Computed values

Crystal & Space group & Case & Theory & Remark & Substitution energy [eV] \\
\hline
intermetallic ZnIn2 & Fm-3m, #225 & Cd dopant on an In site (CdIn), 1 in 16 & PBEsol & - & 0.0 \\
intermetallic LaPdZn11 & P-1, #2 & Hg dopant on a Zn site (HgZn) (next to 1 Pd and 9 Zn), 1 in 22 & PET-OMAD-S (machine-learned potential) & - & 0.2 \\
AsGa3P2 & P3m1, #156 & Si dopant on a Ga site (SiGa) (site 4 of 6), 1 in 18 & LDA & doubtful: it includes the strain energy of another functional's geometry & 1.2 \\
ZrSn2Se6 (zirconium tin selenide) & - & Sb dopant on a Se site (SbSe) in a sheet, 1 in 24 & r2SCAN & - & 1.5 \\
AlNTi2 MAX phase & - & Ga dopant on an Al site (GaAl), 1 in 8 & OFR2 & doubtful: it includes the strain energy of another functional's geometry & -0.1 \\
ordered Ga0.8Al0.2Sb & I-4m2, #119 & Ge dopant on a Sb site (GeSb) (site 1 of 3), 1 in 15 & LDA & doubtful: it includes the strain energy of another functional's geometry & 0.7 \\
Fr2KCdF6 (francium potassium cadmium fluoride) & I4/m, #87 & O dopant on a F site (OF) (site 1 of 2), 1 in 18 & r2SCAN+D3(BJ)-ATM & doubtful: it includes the strain energy of another functional's geometry & 3.9 \\
Th3P4-type hafnium(IV) nitride & - & Sb dopant on a Hf site (SbHf), 1 in 12 & HSE06 & doubtful: it includes the strain energy of another functional's geometry & 7.9 \\
Nb3In & Pm-3n & Hf substituting for In, 1 in 8 & HSE06 & - & -0.2 \\
6R-TaS2 & R3m & Cr substituting for Ta (site 1 of 2), 1 in 8 & HSE06 & doubtful: it includes the strain energy of another functional's geometry & 0.5 \\
AuIn3SnSb & Pmm2 & Zn substituting for Sn, 1 in 4 & MACE-MPA-0 (machine-learned potential) & doubtful: it relaxed to a cell whose proportions differ from the given one's by over 8% & -0.1 \\
Ca6PdAu5 & C2/m & Ba substituting for Ca (next to 6 Au and 2 Pd), 1 in 18 & BEEF-vdW & doubtful: it includes the strain energy of another functional's geometry & 0.4 \\